According to GGA-PBEsol, a neutral Ge vacancy in GePb2 (space group I-4m2) (30-atom cell) has a DOS near EF (about ±0.4 eV) of 0.391 states/eV per atom.